Calculated properties

LaVF7 [No. 59]; DFT-HSE06; calculated E_g^dir: 3.44 eV
Cs2BiCuI6 [No. 160]; DFT-HSE06; calculated E_g^dir: 2.43 eV